r2SCAN+rVV10//rev-vdW-DF2 run on C2 adsorbed on Ru(0001) precovered with 3.9 CN per nm², 1.02 nm² cell (remark: the same calculation in rev-vdW-DF2 missed its lab check on clean surfaces) finished: formation energy relative to CH4(g) and H2(g) = 3.89 eV, weakening of adsorption relative to the clean surface (positive if weaker) = 0.75 eV
HSE06 run on Cl at an interstitial site in amorphous In-Ga oxide (In:Ga = 3:1 at. ratio), three-coordinate chloride site when q = -1, r(In–Cl) = 2.54, 2.60 and 2.90 Å, E_C − E_F = 0, ½Cl2 reference state (remark: a learned potential made the glass; not checked against measurements; one site in one model) finished: ΔE_f (charge -1) = 0.39 eV
r2SCAN run on interstitial O in amorphous In-Ga-Zn oxide (In:Ga:Zn = 1:3:6), at a site where it rests at charge 0 as a peroxide ion, with O bonded to Zn at 2.04 Å, In at 2.27 Å, Zn at 2.34 Å, and O bonded to Zn at 1.99 Å, Zn at 2.12 Å, Fermi level at the conduction band minimum, against ½O2 (remark: a learned potential made the glass; not checked against measurements, and a related check on crystals missed; one site in one model) finished: ΔE_f (charge 0) = 0.82 eV, ΔE_f (charge -2) = -0.90 eV
RPBE//rev-vdW-DF2 run on AlH3I on the mixed aluminum/scandium-terminated Al3Sc (111) surface (remark: the same calculation in rev-vdW-DF2 missed its lab check; a pose with a barely broken bond is lower; some starts fell apart, so it may be short-lived) finished: formation energy E_f with respect to solid aluminum and gaseous HI and H2 = -1.00 eV
RPBE//rev-vdW-DF2 run on SiClN(C(CH3)(NCH3))(CH3) adsorbed on Ni/Si-terminated NiSi(111) (remark: the same calculation in rev-vdW-DF2 missed its lab check; some starts fell apart, so it may be short-lived) finished: formation energy referenced to gas-phase CH4, NH3, SiH4, HCl and H2 = 4.18 eV
r2SCAN+rVV10//rev-vdW-DF2 run on ring-C6 adsorbed on Si-terminated tetragonal MoSi2(112), ring-C6: a ring of bare carbon atoms (remark: the same calculation in rev-vdW-DF2 missed its lab check; a pose that displaces a surface atom is lower) finished: formation energy relative to CH4(g) and H2(g) = 13.29 eV
RPBE//rev-vdW-DF2 run on atomic O on Si-precovered Mo(321) (16.2 Si/nm²), surface cell area 1.11 nm² (remark: the same calculation in rev-vdW-DF2 missed its lab check on clean surfaces) finished: formation energy relative to H2O(g) and H2(g) = -0.74 eV, weakening of adsorption relative to the clean surface (positive if weaker) = 0.69 eV
r2SCAN+rVV10//rev-vdW-DF2 run on SiFI2 adsorbed on Si-terminated MnP-type RhSi(011) (axes b < a < c) (remark: the same calculation in rev-vdW-DF2 missed its lab check; some starts fell apart, so it may be short-lived) finished: E_f (vs. HF(g), SiH4(g), HI(g), H2(g)) = -4.41 eV
DD-PBE0 run on one absorbed water molecule (undissociated or split into a hydroxyl pair) in amorphous InGaZnO4 at a reduced mass density of 5.53 g/cm³, at a site beside a void where it rests at charge 0 as two hydroxyls, with O bonded to In at 2.11 Å, In at 2.16 Å, and O bonded to Ga at 1.89 Å, Zn at 2.02 Å, Fermi level at the conduction band minimum, against water vapour (remark: a learned potential made the glass; not checked against measurements, and a related check on crystals missed; without dispersion; one site in one model) finished: ΔE_f (charge 0) = -1.39 eV
optB88-vdW//rev-vdW-DF2 run on CH2C(O)CHC(CH2)O on the Si-terminated PtSi(011) surface (axes b < a < c) (remark: the same calculation in rev-vdW-DF2 missed its lab check) finished: ΔE_f (vs. CH4(g), H2O(g), H2(g)) = 3.56 eV
optB88-vdW//rev-vdW-DF2 run on cyclo[CH2CHCHCHCHCH] adsorbed on W(110) (remark: the same calculation in rev-vdW-DF2 missed its lab check) finished: formation energy relative to CH4(g) and H2(g) = 4.17 eV
DD-PBE0 run on N_O in amorphous In-Ga-Zn-O (In:Ga:Zn = 2:1:3), at an O site originally bonded to In at 2.05 Å, Zn at 2.16 Å, In at 2.28 Å, In at 2.29 Å, Fermi level at the conduction band minimum, against ½N2 and ½O2 (remark: a learned potential made the glass; not checked against measurements, and a related check on crystals missed; one site in one model) finished: ΔE_f (charge +1) = 5.51 eV, ΔE_f (charge -1) = 3.84 eV
HSE06 run on interstitial H near the Si(111)/SiO2 interface, 9.0 Å into the Si from interface 2, bonded to 2 Si at charge +1, bonded to 1 Si at charge -1, Fermi level at the VBM of Si, against H2 molecules (remark: one site in one model; not checked against measurements) finished: ΔE_f, charge state +1 = 0.86 eV, ΔE_f, charge state 0 = 1.84 eV, ΔE_f, charge state -1 = 2.48 eV
r2SCAN run on F_O in amorphous In-Ga-Zn-O (In:Ga:Zn = 2:3:1), O site originally coordinated by two Ga (1.95, 2.12 Å) and two In (2.13, 2.30 Å), Fermi level at the CBM, relative to ½F2 and ½O2 (remark: a learned potential made the glass; not checked against measurements; one site in one model; in a larger cell the conduction band may take its electrons) finished: ΔE_f (charge -1) = 0.26 eV
optB88-vdW//rev-vdW-DF2 run on Rh(cyclo[CH2CHCHCHCHCH])(MeCp) adsorbed on Rh(111) (remark: the same calculation in rev-vdW-DF2 missed its lab check) finished: formation energy E_f with respect to solid rhodium and gaseous CH4 and H2 = 9.95 eV
rev-vdW-DF2 run on B2 adsorbed on the Al-terminated Al3Ta(110) surface (remark: this method missed its lab check) finished: formation energy relative to BH3(g) and H2(g) = -0.59 eV